First-principles data

compound & symmetry & method & remark & excess enthalpy over a mechanical mixture of Imm2 In$_{2}$Al$_{3}$P$_{5}$ and Imm2 In$_{2}$Al$_{3}$As$_{5}$ [meV/atom] \\
\hline
In$_{2}$Al$_{3}$As$_{2}$P$_{3}$ & Cm & DFT (r2SCAN) & doubtful: it includes the strain energy of another functional's geometry & 3.514 \\